Calculated properties

crystal & space group & method & remark & formation energy from the elements [eV atom⁻¹] \\
\hline
Sr₃TiMoO₇ & I4mm & r²SCAN & doubtful: it includes the strain energy of another functional's geometry & -3.08 \\